Calculated properties

an O vacancy near the interface of SiO2 on Si0.75Ge0.25(110) strained to Si, 2.6 Å into the amorphous SiO2 from interface 2, at a site bonded to 2 Si, Fermi level at the VBM of Si0.75Ge0.25, against O2 molecules by r2SCAN (remark: one site in one model; the carrier is trapped on other atoms nearby; its rebonding leaves an atom further out short of a bond; not checked against measurements) -> formation energy (charge +1) 6.62 eV
amorphous In-Ga oxide (In:Ga = 1:2), O atom (bonded to 1 In and 2 Ga; 3.43 Å from the defect) at interstitial H (charge +1; as a hydroxyl; nearest metals Ga at 2.4 Å, Ga at 2.5 Å, In at 3.0 Å, Ga at 3.2 Å and Ga at 3.3 Å) by LAK on r2SCAN geometries (remark: such values missed their lab check; a learned potential made the glass; includes a lasting rearrangement of the glass) -> quadrupole coupling C_Q of ¹⁷O 3.65 MHz
niobium trialuminide [I4/mmm, No. 139], Ti substituting for Nb, chemical-potential range limited by precipitation of the pure elements or by vacancies forming spontaneously, without other compounds as competing phases by PBEsol on r2SCAN geometries (remark: not checked against measurements) -> solution energy (Nb-rich, Ti from bulk Ti) 0.14 eV, solution energy (Al-rich, Ti from bulk Ti) -1.56 eV
zinc-blende GaP [F-43m], Sb on Ga's site, charge -1, spin 1/2, about C3v symmetry, nucleus: P with 4 Ga at 2.36 to 2.37 Å, 6.65 Å from the atom with the most spin, mean of 3 alike by PBEsol on HSE06 geometries -> net spin on the atom (in its Voronoi cell) 0.010 electrons
NH3-mediated oxidation of the Ge-H linkage of cluster GeH2(GeH3)-H (Ge model) by H2O2 in H2O, one-step oxidation by 1 molar preassociated etchant with 3 added explicit waters by PBE0-D3(BJ)/SMD//B3LYP-D4 (remark: this method missed its lab check) -> Gibbs energy of the reactant complex relative to the separated reactants (25 °C) 25.7 kJ/mol, Gibbs energy of the transition state relative to the separated reactants (Ge-O forms, H-O forms, Ge-H breaks, O-O breaks and H transfer, 25 °C) 131.4 kJ/mol, Gibbs energy of the product complex relative to the separated reactants (25 °C) -328.8 kJ/mol
O(2×2)/Ru(0001) surface with hcp-site O at 1/4 ML coverage, Si atom (bonded to 4 I, and to O of the surface) of intact adsorbed SiI4, adsorbed at an areal density of 0.99/nm² by r2SCAN ΔSCF on r2SCAN+rVV10 geometries (remark: not checked against measurements; at best metastable, as a reacted form is lower) -> core-level Si 2p3/2 binding-energy shift (relative to Si bonded to 4 I in gaseous SiI4, after adding the adsorbate-free surface's work function) -2.26 eV, initial-state part of the Si 2p3/2 shift (relative to Si bonded to 4 I in gaseous SiI4, after adding the adsorbate-free surface's work function) 0.50 eV, final-state (screening) part of the Si 2p3/2 shift (relative to Si bonded to 4 I in gaseous SiI4, after adding the adsorbate-free surface's work function) -2.76 eV
second transition state in the aqueous cleavage of the Ge-O bond of GeH(GeH3)2-OH (a cluster model of germanium) by water, 3 further explicit waters, in pure water, associative path; at this point: Ge-O breaks and 2 H transfers by B3LYP-D4/C-PCM -> Ge-O distance (bond to the leaving group) 2.281 Å, magnitude of the imaginary frequency 391 cm-1
alpha-calcium fluoride, Ag interstitial defect by r2SCAN with HSE06 band edges (remark: a lower state may be missing; a further charge may be stable; the carriers may be the host's own; a charge may not be stable) -> highest stable charge 2 e
ScF3(100) at its fivefold site, ligand transfer F* + SOCl2 → Cl* + SOFCl, which hands Cl to a top Sc atom (originally bonded to 5 F), periodic surface cell, 1.62 nm² in area by r2SCAN+rVV10 -> length of the new Cl-Sc bond in the product 2.66 Å
an extra Rh atom in amorphous SiOₓ with x = 1.75, mean over cells' lowest sites by r2SCAN (remark: not checked against measurements; the glass is a bond-switching model; charge or spin leaves the guest in some cells; an electronic state is unsure; inside a band) -> transition level above valence band (+3/+2) -1.12 eV
amorphous In-Ga-Zn oxide (In:Ga:Zn = 5:1:6), O atom (neighbours Ga at 1.86 Å (which has 4 O), In at 2.13 Å (4 O), In at 2.19 Å (5 O); 1.49 Å from the defect) at an O vacancy (charge +2; the missing O was bonded to 2 In and 1 Ga; nearest metals Ga at 1.8 Å, In at 2.4 Å, In at 2.6 Å, Zn at 3.2 Å and In at 3.5 Å), 1 eV broadening, energy scale calibrated to ZnO's measured peak by r2SCAN with a full core hole (remark: such values missed their lab check; a learned potential made the glass) -> onset of the O K-edge absorption (where the cross-section reaches 0.25 Mb) 531.58 eV, centroid of the O K-edge absorption (over 528 to 548 eV) 538.29 eV, peak energy of the O K-edge absorption (1st of 3 peaks) 533.4 eV, peak energy of the O K-edge absorption (2nd of 3 peaks) 536.3 eV, peak energy of the O K-edge absorption (3rd of 3 peaks) 545.8 eV
an isolated pair of neutral Lu and Ta atoms, lowest electronic state found, relative to the separate atoms by scalar-relativistic ωB97M-V (remark: not checked against measurements; lacks spin-orbit coupling, which matters here) -> interaction energy (1.1 Å apart) 155.1 eV, interaction energy (1.2 Å apart) 96.14 eV, interaction energy (1.3 Å apart) 60.52 eV, interaction energy (1.4 Å apart) 37.80 eV, interaction energy (1.5 Å apart) 23.24 eV, interaction energy (1.6 Å apart) 14.08 eV